Calculated properties

cubic indium phosphide [F4̄3m, No. 216], Be_In defect, charge -1 by DFT-r2SCAN (remark: such values missed their lab check, which had only other elements; one k-point can split like atoms by about 0.3 eV) -> initial-state chemical shift of the P 2p binding energy with respect to the defect-free host, averaged over 4 atoms located 2.2 Å from the center of the defect -0.40 eV, initial-state chemical shift of the In 3d binding energy with respect to the defect-free host, averaged over 11 atoms located 4.1 Å from the center of the defect -0.24 eV, initial-state chemical shift of the P 2p binding energy with respect to the defect-free host, averaged over 4 atoms located 4.9 Å from the center of the defect -0.26 eV